Simulation summary

LDA on r2SCAN+rVV10 geometries gives a ferroelectric o-phase (Pca21) HfO2 (111) layer between two grounded Ru (0001) contacts (6 cation planes thick, hcp Ru strained to fit the film, abrupt single-domain model, polarization counted from cubic fluorite, with 1/2 O added and 1/2 H added for each outermost cation at its top interface, polarized toward the top interface) (remark: the same calculation in HSE06 missed its lab check) an electron barrier (interface that the polarization points away from) of 1.79 eV, an electron barrier (interface that the polarization points toward) of 1.96 eV, a hole barrier (interface that the polarization points away from) of 2.52 eV and a hole barrier (interface that the polarization points toward) of 2.34 eV.
r2SCAN-D4/SMD//B3LYP-D4 gives HCl-induced In–O bond scission in In(OH)2(H2O)-OSi(OH)3 (a cluster representing indium silicate) in water (3 additional explicit water molecules, 1 M preassociated etchant, incoming ligand binds to the metal first) (remark: this method missed its lab check; the metal has fewer neighbors than in many solids, so may react far more easily than its film; the metal may hold too few waters; ωB97M-V's barriers on metals are below measured ones; forms with a further bridge, which can be much lower, were left out) a Gibbs energy barrier at 25 °C (largest rise from the reactants or any minimum reached first) of 25.8 kJ/mol and a log10 of the Eyring rate per bond in s⁻¹ (25 °C, 1 mol/L of preassociated etchant) of 8.3.
PBE0-D3(BJ) on r2SCAN+rVV10 geometries predicts that the reaction Si-N + HBr → Si-Br + H-N of one molecule with one Si-N bond in glassy Si4O5N2 (one scissile bond of 1.62 Å selected for a low-lying transition state, with 4 N around the target Si and 2 Si around the leaving N, whose other bond is at 142° to it) (remark: barely checked against measurements; a learned potential made the glass; probably about 0.2 eV too low, to judge by coupled cluster on molecules; the highest of 2 saddles; the attacked bond doesn't fully break) has a transition-state energy (relative to the free gas and the empty glass) of -0.27 eV and an activation barrier (from the molecule's lowest state beside the bond) of 0.19 eV.
r2SCAN+rVV10 with HSE06 band edges predicts that Ca_As in monoclinic As2Te3 (4i lattice site, nearest-neighbour shell of 3 Te atoms, mean separation 2.67 Å) (remark: a charge may not be stable; a further charge may be stable; this method missed its lab check) has a highest stable charge of 1 e and a lowest stable charge of -1 e.
HISS gives W_Al in α-Al2O3 (space group R-3c, No. 167) (μ_tot(q = +2) = 1 μB, μ_tot(q = +1) = 2 μB) (remark: the carrier changes its orbital on the way; a lower state was found; such barriers missed their lab check, and real ones can be far lower) a Marcus capture barrier (hole capture at charge +1) of 1.09 eV.
HSE06 on r2SCAN geometries predicts that an O atom (bonded to 4 In; 2.55 Å from the defect) at interstitial H (charge -1; as H on metal; nearest metals In at 1.7 Å, In at 2.2 Å, In at 2.6 Å, In at 2.8 Å and In at 2.9 Å) in non-crystalline In2O3 (remark: such values missed their lab check; a learned potential made the glass; usually not the lowest form at this charge) has a quadrupole coupling C_Q of ¹⁷O of -1.73 MHz.
r2SCAN ΔSCF on r2SCAN+rVV10 geometries gives a surface Ta atom (bonded to 10 Ta, and to B of the adsorbate; level with the adsorbate-free surface's top heavy atom) beside the adsorbed product of the step BH3 → BH2* + H* on bare Ta(110) (coverage 0.81 per nm²) (remark: its lab check passed, but had no case like this; the product may have lower forms) a core-level Ta 4f7/2 binding energy (from the Fermi level, calibrated to one measured line) of 22.04 eV, a core-level Ta 4f7/2 binding-energy shift (relative to the substrate's own line) of 0.47 eV, an initial-state part of the Ta 4f7/2 shift (relative to the substrate's own line) of 0.61 eV and a final-state (screening) part of the Ta 4f7/2 shift (relative to the substrate's own line) of -0.14 eV.
r2SCAN+rVV10 predicts that the band of the O-H stretch of hydrogen-bonded OH bonded to two Hf (the higher in wavenumber of 2 such; one mode per cell) at the reacting site after the step O-H* + (O)2HfCl2* → (O)3HfCl* + HCl (earlier: HfCl4 binds at O-H and loses Cl as HCl, then the grafted group loses Cl as HCl to another O-H; one surface proton had also moved) on hydroxylated monoclinic HfO2(001), with 7.6 bridging OH per nm² (1.1 nm² cell) (remark: the product may have lower forms) has a mean length of the stretching bonds of 0.979 Å, a Cartesian force constant between the bond's two atoms (along the bond) of 41.6 eV/Å² and a hydrogen-bond length from H to O of 2.02 Å.
HSE06 gives an O vacancy near the interface of SiO2 on Ge(001) (0.5 Å into the amorphous SiO2 from interface 1, total charge 0, reaction: Si-Ge + H2 → Si-H + H-Ge) (remark: one path at one site in one model; an end point may not be fully relaxed; may include a change elsewhere in the stack; more than one step, with one saddle converged; not checked against measurements) a reverse barrier of 1.71 eV.
HSE06 on r2SCAN geometries predicts that an O atom (bonded to 1 In and 2 Ga; to 1 In and 2 Zn without the defect; 2.78 Å from the defect) at interstitial H (charge -1; as H on metal; nearest metals Zn at 1.6 Å, Zn at 1.8 Å, In at 2.6 Å, Ga at 3.1 Å and Ga at 3.4 Å) in amorphous In-Ga-Zn-O (In:Ga:Zn = 2:3:1) (remark: such values missed their lab check; a learned potential made the glass; usually not the lowest form at this charge; includes a lasting rearrangement of the glass) has a quadrupole coupling C_Q of ¹⁷O of 6.22 MHz.
LAK on r2SCAN geometries predicts that a Ga atom (neighbours O at 1.83, 1.90 and 1.95 Å; H at 1.54 Å; nearest metal Ga at 2.71 Å; 1.54 Å from the defect) at interstitial H (charge -1; as H on metal; nearest metals Ga at 1.5 Å, Ga at 2.7 Å, Ga at 2.8 Å, Ga at 3.2 Å and Zn at 3.3 Å) in reduced-density amorphous InGaZnO4 (ρ = 5.53 g cm⁻³) (remark: such values missed their lab check; a learned potential made the glass; usually not the lowest form at this charge; includes a lasting rearrangement of the glass) has a quadrupole coupling C_Q of ⁷¹Ga of 32.9 MHz and a field-gradient asymmetry η of 0.70.
r2SCAN gives beryllium hopping between interstitial positions in Hf (space group P63/mmc, No. 194) a magnetic moment of Be (in the lowest state) of 0 μB, a relaxation volume (in the lowest state) of 12.9 Å³ and a shortest Be-Hf distance (in the lowest state) of 2.35 Å.
BEEF-vdW on rescaled rev-vdW-DF2 geometries predicts that subsurface interstitial F under the Si/Ti-terminated C54-TiSi2(131) surface (axes a < b < c, the most weakly bound atom of an adsorbed layer of 5.4 F atoms/nm² (4 per cell), with the others left on the surface, most stable site up to 2.15 Å deep) (remark: the same calculation in rev-vdW-DF2 missed its lab check on pure metals) has an energy relative to F on the surface of 2.58 eV.
HSE06 predicts that C-on-Si substitution near the SiO2/4H-SiC interface in polar-face model 3 (6.4 Å deep in 4H-SiC from interface 2, SiO2 on the (000-1) C face, 4-fold C-coordinated site) (remark: one site in one model; shallow levels aren't counted) has a stable charge across the gap of 4H-SiC of 0.00 e.
harmonic transition-state theory on rev-vdW-DF2 predicts that the Si3H8* → SiH3SiHSiH3* + H* step on Ni-terminated δ-Ni2Si(100), indexed with b < a < c, at an Si precoverage of 13.4 nm⁻² (surface cell area 1.05 nm²) (remark: this method missed its lab check on clean surfaces' barriers; the surface itself rearranges) has a log10 of the backward rate constant in s⁻¹ (300 °C, per site at unit coverages) of -2.7.
HSE06 gives N on C's site next to N on C's site in C (space group Fd-3m) (charge +1, spin 1/2, about D3d symmetry, nucleus: C with 4 C at 1.53 to 1.54 Å, 2.92 Å from the atom with the most spin, mean of 6 alike) a principal ¹³C hyperfine value (smallest in size) of 0.04 MHz, a principal ¹³C hyperfine value (middle in size) of -0.16 MHz, a principal ¹³C hyperfine value (largest in size) of 1.43 MHz and a core-polarization part of the isotropic ¹³C hyperfine coupling of 0.08 MHz.
r2SCAN predicts that a silicon vacancy near the interface between SiO2 and Si0.75Ge0.25(110) strained to the Si lattice (at a depth of 6.5 Å in the Si0.75Ge0.25 from interface 2, with 2 Ge + 2 Si as nearest neighbors) (remark: one site in one model; a nearby site is lower; a lower state of another sort isn't counted; the defect moves or rebonds away from this site; the same calculation in HSE06 missed its lab check) has an effective correlation energy U (charge -2) of 0.18 eV and an effective correlation energy U (charge -3) of 0.27 eV.
r2SCAN gives O_i in B1 MgO (charge -2, Td symmetry, local vibrational mode: the only one, 3-fold degenerate) (remark: its lab check passed, but had no case like this) an isotope shift of the harmonic wavenumber (¹⁸O in place of ¹⁶O at the defect's O) of -29.2 cm-1.
LAK on r2SCAN geometries gives heavily selenium-doped InN (P63mc, 6.25% of the nitrogen replaced, 2.0×10²¹ dopant atoms/cm³) (periodic dopants in the neutral charge state, lattice vectors of the r2SCAN-relaxed undoped host, spin-orbit effects omitted) (remark: not checked against measurements) a band velocity relative to the undoped band's (corrected for the array's band folding, at the Fermi surface) of 0.99, a spectral weight kept by the unfolded band (at the Fermi surface) of 88 %, a share of the band on Se (at the Fermi surface) of 1.5 % and a share of the band on the replaced atom before doping (at the Fermi surface) of 3.7 %.
ωB97X-D3(BJ) predicts that the reactant complex of the gas-phase protolysis MoHCp(CO)3 + HCOOH → MoH(HCOO)(CO)3 + CpH (total electron spin 0) has an entropy at 298 K and 1 bar relative to the separated reactants of -143.1 J/(mol K) and a total Hirshfeld charge on the first reactant's atoms of 0.03 e.
RPBE//rev-vdW-DF2 predicts that the reaction CH3OH* → CH3* + OH* on Ru(0001) precovered with 2.9 tmm per nm² (1.02 nm² cell, tmm: trimethylenemethane) (remark: a lower path, on which other bonds change too, may exist; only an estimate, as no saddle converged; it binds differently on the clean surface) has an energy of the transition state less that on the clean surface, both relative to the gas of 1.17 eV.
PBEsol on r2SCAN geometries predicts that vacancy-mediated migration of nickel in NbC (space group Fm-3m, No. 225) (substitutional on the C site, paired with V_C) (remark: not checked against measurements; the ideal crystal is unstable in this method; activation energies built on it missed their lab check) has a migration barrier (in all three dimensions) of 2.59 eV and a top of the highest hop in which the guest moves (above the lowest guest-vacancy pair) of 1.87 eV.
optB88-vdW on rev-vdW-DF2 geometries gives an ordered monolayer of the carboxylic acid C7HF5O2 (R-COOH → RCOO* + ½ H2, R = pentafluorophenyl) on bare W(110) surface (coverage 4.04 molecules nm⁻², 2 per surface cell) (remark: not checked against measurements) a reaction energy per molecule (from the uncoated surface and the gas, negative if favourable) of -2.92 eV.
r2SCAN+rVV10//rev-vdW-DF2 gives SiClCH2CHCH2/CoSi2(110) with mixed Co/Si termination (remark: the same calculation in rev-vdW-DF2 missed its lab check; the surface itself rearranges) a formation energy (against CH4(g), SiH4(g), HCl(g) and H2(g)) of 0.49 eV.
r2SCAN+rVV10 predicts that a Cl atom (in AlCl2; bonded to Al; one of 2 alike) of the adsorbed product of the step Si-H* + AlCl3 → Si-AlCl2* + HCl on Si0.5Ge0.5(100)-(2×1), with one H on each dimer atom (coverage 0.82 per nm²) (remark: one random arrangement of the alloy; the product may have lower forms) has a bond length Cl-Al of 2.09 Å and a height above the adsorbate-free surface's top heavy atom of 3.5 Å.
HSE06 predicts that gadolinium–silicon co-doped tetragonal Hf0.5Zr0.5O2 (P42/nmc), on 12.5% and 6.25% of cation sites respectively, with 3.12% of O sites vacant as compensation (zero external stress, random alloy modelled by one Hf13Zr13Gd4Si2O62 SQS) (remark: not checked against measurements; the tetragonal cell is distorted, and is tetragonal only on average) has a mean optical permittivity of 4.39.
PBEsol gives Pd at the coincidence interface of Mo(110) with Ti-terminated TiN(111) (one solute atom per 0.98 nm², matched at 14:13 surface cells, rotated by 0.8°, TiN strained by 0.2% and -2.7%) (remark: the same calculation in r2SCAN missed its lab check; an idealized interface, with no sites tried inside the TiN) a Rice-Wang change in the work of separation per solute atom (negative if embrittling) (solute on the TiN fracture surface) of -0.59 eV.
detailed balance with unit sticking on r2SCAN+rVV10//rev-vdW-DF2 gives Al(CH3CH(CH2)CH3)2Cl adsorbed on a (100)-oriented, aluminum-terminated NiAl substrate (remark: the same calculation in rev-vdW-DF2 missed its lab check on binding energies) a log10 of the desorption rate constant in s⁻¹ (200 °C) of -7.1, a log10 of the desorption rate constant in s⁻¹ (300 °C) of -2.7 and a log10 of the desorption rate constant in s⁻¹ (400 °C) of 0.4.
HSE06 on r2SCAN geometries gives a Zn atom (bonded to 4 O; 3.69 Å from the defect) at an O vacancy (charge +2; the missing O was bonded to 2 Ga and 2 Zn; nearest metals Ga at 2.1 Å, Zn at 2.2 Å, Ga at 2.4 Å, Ga at 3.5 Å and Zn at 3.5 Å) in amorphous Ga-Zn-O with Ga:Zn = 2:1 (remark: such values missed their lab check; a learned potential made the glass; includes a lasting rearrangement of the glass) a quadrupole coupling C_Q of ⁶⁷Zn of 14.9 MHz.
LAK on r2SCAN geometries predicts that a Ga atom (bonded to 6 O; 3.92 Å from the defect) at interstitial H (charge +1; as a hydroxyl; nearest metals Ga at 2.3 Å, Ga at 2.8 Å, Ga at 2.9 Å, Zn at 2.9 Å and Ga at 3.1 Å) in amorphous Ga-Zn-O with Ga:Zn = 5:1 (remark: such values missed their lab check; a learned potential made the glass) has a quadrupole coupling C_Q of ⁷¹Ga of 5.0 MHz.
RPBE//r2SCAN+rVV10 gives the ligand transfer F* + AlCl(CH3)2 → CH3* + AlFCl(CH3), which hands CH3 to the added Ga atom (originally bonded to 6 F) on GaF3(01-12) with an extra GaF3 formula unit (2.01 nm² surface cell) (remark: r2SCAN+rVV10 missed its lab check on barriers; a higher saddle may lie on the way; a lower path may exist; the barrier may be largely the molecule's release from another site) an activation barrier (from the adsorbed state) of 1.22 eV, a transition-state energy (relative to the separated reactants) of 0.15 eV and a reverse barrier (from the adsorbed products) of 1.34 eV.
r2SCAN+rVV10 predicts that the etch step (*O)SiF3 + Cl(g) → *O• + SiClF3(g) (Cl• breaking the last Si-O back bond, from the Si side; once the site has reacted with 1 HF) on amorphous SiO2 with 4.1 F per nm² (at a site where one Si atom starts bonded to F at 1.56, F at 1.56, F at 1.57, O at 1.60 Å, 1.45 nm² cell) (remark: one patch of a glass that a learned potential made; one site of one small amorphous model; the surface is metastable, as it has a lower form) has a zero-point correction to the activation barrier (from the adsorbed state) of -0.03 eV.